Computed values

With r²SCAN+rVV10, we obtain for a free-standing (111) film of 5 cation layers cut from monoclinic (P21/c) Hf0.5Zr0.5O2 (Hf and Zr in alternate planes, with 2 H2O taken up on each face per 49 Å² cell) (remark: not checked against measurements; sensitive to the arrangement of H) an average bond distance d_avg on the higher-vacuum-level face for OH coordinated by 1 cation of 2.10 Å, a mean Bader charge on OH coordinated to 1 cation on the higher-vacuum-level side of -0.68 e, a mean bond distance of OH bridging 2 cations on the side with the higher vacuum level of 2.13 Å, an atoms-in-molecules (AIM) charge averaged over OH species bonded to 2 cations on the face with the higher-lying vacuum level of -0.67 e, an average bond distance d_avg on the higher-vacuum-level face for H₂O coordinated by 1 cation of 2.22 Å and a mean Bader charge on H₂O coordinated to 1 cation on the higher-vacuum-level side of 0.00 e. Calculations on an m-ZrO₂ (-101) slab in vacuum (P21/c, 8 cation layers) (with 3 NH3 taken up on each face per 35 Å² cell) with r²SCAN+rVV10 (remark: not checked against measurements; some molecules are loosely bound and turn easily; sensitive to the arrangement of H) yield a mean bond distance of OH attached to 1 cation on the side with the lower vacuum level of 2.15 Å and an atoms-in-molecules (AIM) charge averaged over OH species bonded to 1 cation on the face with the lower-lying vacuum level of -0.73 e.